We ran OFR2 on the point defect Sc(Y) in LaY2Pd9 (P4/mmm) (on 1 of 4 sublattice sites) (remark: doubtful: it includes the strain energy of another functional's geometry) and found that its energy of substitution is 0.1 eV.
When the point defect Ti(Cu) in stannite-type Cu2CdGeTe4 (on 1 of 8 sublattice sites) is calculated with r2SCAN+rVV10, the energy of substitution is 0.0 eV.
When the point defect Ir(Ru) in Ba2LaRuO6 (P-1) (on 1 of 4 sublattice sites) is calculated with HSE06 (remark: not the ground state; doubtful: it includes the strain energy of another functional's geometry), the energy of substitution is 1.2 eV.
When the point defect Ge(Bi) in FrRb2Au3Bi2 (R-3m) (on 1 of 8 sublattice sites) is calculated with PBEsol (remark: doubtful), the energy of substitution is 0.5 eV.
We ran PET-OMat-S (machine-learned potential) on P substituting for As in Sc2CoAs (Amm2) (1 in 6) and found that its energy of substitution is -0.5 eV.
We ran HSE06 on the point defect Bi(Ta) (site 4 of 4) in a sheet of Ta4WSe10 (on 1 of 8 sublattice sites) (remark: doubtful: it includes the strain energy of another functional's geometry) and found that its energy of substitution is 3.8 eV.
We ran r2SCAN+SOC on Ta substituting for Hf (site 4 of 4) in Hf7C3 (R-3m) (1 in 28) (remark: doubtful: it includes the strain energy of another functional's geometry) and found that its energy of substitution is 0.3 eV.
We ran r2SCAN+rVV10 on the point defect Sn(Ga) (10-fold site) in ScIr2Ga4 (R-3m) (on 1 of 16 sublattice sites) and found that its energy of substitution is 0.6 eV.
When the point defect As(S) (site 1 of 3) in alpha′-digallium trisulfide (Cc) (on 1 of 24 sublattice sites) is calculated with PET-OMat-S+D3(BJ) (machine-learned potential), the energy of substitution is 2.0 eV.
When Fe substituting for Ni (site 3 of 4) in MoNi9Al2 (P4/mmm) (1 in 36) is calculated with r2SCAN+rVV10 (remark: doubtful: it includes the strain energy of another functional's geometry), the energy of substitution is 0.6 eV.
We ran r²SCAN on the point defect S(Se) in Pd5ZnSe (P4/mmm) (on 1 of 4 sublattice sites) and found that its energy of substitution is -0.1 eV.
We ran PET-OMat-S (machine-learned potential) on the point defect Co(Ge) in germanium(IV) selenide (I-42d) (on 1 of 10 sublattice sites) and found that its energy of substitution is 1.5 eV.